OsCo5Ga6 (Immm) by PET-OMat-S (machine-learned potential) → shear modulus (VRH average) 71.36 GPa, VRH-averaged elastic modulus E 188.9 GPa, Voigt-Reuss-Hill Poisson ratio ν_VRH 0.323, longitudinal sound velocity v_l (polycrystalline) 5.212 km/s, polycrystalline transverse sound velocity 2.663 km/s, θ_D from the mean sound velocity 383.5 K